DFT results

With hybrid DFT (HSE06), we obtain for the complex formed by B incorporated on the Ga sublattice and the As vacancy (B_Ga–V_As) in zincblende gallium monoarsenide [F-43m] (net spin 1 μB at charge 0 and 0 μB at charge -1, in a metastable form at charge 0) (remark: the same atoms are lower as another defect; the pair isn't bound at some charges) a mass-weighted displacement ΔQ between the charge states (0/-1) of 8.26 amu^½ Å and a largest displacement of an atom between the charge states (0/-1) of 0.71 Å. Calculations on V_N near the SiO2/GaN(1-100) interface (1.8 Å into the GaN from interface 2, at a site bonded to 4 Ga) with hybrid DFT (HSE06) (remark: one site in one model; the defect moves or rebonds away from this site; a charge may be bound only by the small cell; this method missed its lab check; includes rebonding) yield a mass-weighted displacement ΔQ between the charge states (+3/+1) of 8.3 amu^½ Å. Calculations on Li incorporated on the Be sublattice (Li_Be) in α-beryllium monoxide (net spin 1 μB at charge 0 and 0 μB at charge -1) with hybrid DFT (HSE06) yield a mass-weighted displacement ΔQ between the charge states (0/-1) of 1.05 amu^½ Å and a largest displacement of an atom between the charge states (0/-1) of 0.23 Å. With DD-r2SCAN, we obtain for the complex formed by B incorporated on the C sublattice and the C vacancy (B_C–V_C) in 4H-carborundum (on the quasi-cubic site of C and the quasi-cubic site of C, net spin 0 μB at charge +1 and 1 μB at charge 0) a mass-weighted displacement ΔQ between the charge states (+1/0) of 1.75 amu^½ Å and a largest displacement of an atom between the charge states (+1/0) of 0.16 Å. With HISS, we obtain for the complex formed by In incorporated on the Hf sublattice and the H interstitial (In_Hf–H_i) in baddeleyite-type hafnium(IV) oxide (net spin 1 μB at charge +1 and 0 μB at charge 0) a mass-weighted displacement ΔQ between the charge states (+1/0) of 3.50 amu^½ Å and a largest displacement of an atom between the charge states (+1/0) of 0.22 Å. Calculations on S on N's site next to Sn on Ga's site in wurtzite GaN [P63mc] (net spin 0 μB at charge +2 and 1 μB at charge +1, in a metastable form at charge +2) with DD-r2SCAN (remark: the pair isn't bound at some charges) yield a mass-weighted displacement ΔQ between the charge states (+2/+1) of 3.26 amu^½ Å and a largest displacement of an atom between the charge states (+2/+1) of 0.25 Å. With HISS, we obtain for the complex formed by Ga incorporated on the Al sublattice and the N vacancy (Ga_Al–V_N) in wurtzite aluminium nitride (net spin 0 μB at charge -1 and 1 μB at charge -2, in a metastable form at charge -1) a mass-weighted displacement ΔQ between the charge states (-1/-2) of 2.63 amu^½ Å and a largest displacement of an atom between the charge states (-1/-2) of 0.23 Å. With hybrid DFT (HSE06), we obtain for interstitial H near the interface of Si3N4 on Si(111) (0.6 Å into the amorphous Si3N4 from interface 1, bonded to 1 N at charge +1, bonded to 1 Si at charge -1) (remark: one site in one model; one charge is only metastable; the glass itself may hold the carrier; its depth differs with its charge; this method missed its lab check; includes rebonding) a mass-weighted displacement ΔQ between the charge states (+1/-1) of 6.6 amu^½ Å.